Calculated properties

Ti_ad on free-standing ML 2H-WS2 at 4% tensile biaxial strain; r2SCAN+rVV10 (remark: such values missed their lab check); transition level above valence band (+2/+1) -0.36 eV; transition level below conduction band (+2/+1) 1.38 eV; transition level relative to the vacuum level (+2/+1) -6.05 eV; transition level above valence band (+1/0) 0.22 eV; transition level below conduction band (+1/0) 0.80 eV; transition level relative to the vacuum level (+1/0) -5.47 eV
SiH2Cl2 on a (2×1)-O overlayer at threefold hollows on Mo(110), θ_O = 1/2 ML, coverage 0.89 per nm², intact; vdW-DF2 (remark: not checked against measurements; at best metastable, as a reacted form is lower in r2SCAN+rVV10); adsorption energy (negative if bound) -0.43 eV
zinc blende Si0.5Ge0.5, germanium-site phosphorus paired with the oxygen interstitial, an ordered alloy, in its lowest form at each charge; HSE (remark: not checked against measurements); transition level above the valence band top at a hydrostatic volume change of -1.5% (+1/-1) 0.923 eV; transition level above the valence band top at a hydrostatic volume change of +1.5% (+1/-1) 0.985 eV; transition level above the valence band top at -2% biaxial strain in the (001) plane in the most favourable orientation (+1/-1) 0.765 eV; transition level above the valence band top at -1% strain under uniaxial stress along [110] in the most favourable orientation (+1/-1) 0.876 eV; transition level above the valence band top at +1% strain under uniaxial stress along [110] in the most favourable orientation (+1/-1) 0.944 eV
amorphous SiO2 with 4.1 OH per nm², reaction O-H* + Hf(NMe2)4 → O-Hf(NMe2)3* + HNMe2 (Hf(NMe2)4 = tetrakis(dimethylamido)hafnium) at a full inhibitor layer of butyltrihydroxysilane (bound by Si(nBu)(OH)3 + H* → SiC4H11O2* + H2O; 2.8 per nm²), 1.45 nm² cell, gas at 10 Pa; transition-state theory on HSE06-D3(BJ)//r2SCAN+rVV10 (remark: not checked against measurements; an unconfirmed saddle; one patch of a glass that a learned potential made; the slab has a lower form; with estimated vibrations); log10 of the rate constant of the reaction from the adsorbed state in s⁻¹ (250 °C) 3.6
the gas-phase ion-pair formation e⁻ + InCl2(OH) → InCl2⁺ + OH⁻ + e⁻; ωB97M-V//ωB97X-D3(BJ) (remark: not checked against measurements); thermochemical threshold energy at 0 K 9.87 eV
monoclinic Ga2O3, gallium vacancy, charge 0, spin 1/2, on the Ga site with 4 O at a mean 1.84 Å, about C1 symmetry, nucleus: Ga with 4 O at 1.80 to 1.99 Å, 2.76 Å from the atom with the most spin; DD-PBE0 on HSE06 geometries (remark: this charge is never the stable one; the isotropic part lacks core polarization); isotropic ⁶⁹Ga hyperfine coupling a -27.0 MHz; axial ⁶⁹Ga hyperfine coupling b (A∥ = a + 2b) 1.38 MHz
hydroxylated m-ZrO2(-111) slab with 4.5 bridge-bonded OH per nm² of surface, N atom (in C4H13N2OZr; bonded to 2 C and Zr) of the adsorbed product of the step O-Zr(NMe2)3* + H2O → O-Zr(NMe2)2(OH)* + HNMe2 (earlier: Zr(NMe2)4 binds at O-H and loses NMe2 as HNMe2), coverage 0.75 per nm²; PBEsol ΔSCF on r2SCAN+rVV10 geometries (remark: not checked against measurements; the product may have lower forms); core-level N 1s binding-energy shift (relative to N bonded to 2 C and Zr in gaseous Zr(NMe2)4) -0.46 eV
gas-phase bond fission of BFI yielding BF + I; ωB97M-V//ωB97X-D3(BJ) (remark: not checked against measurements); bond dissociation energy at 0 K 1.08 eV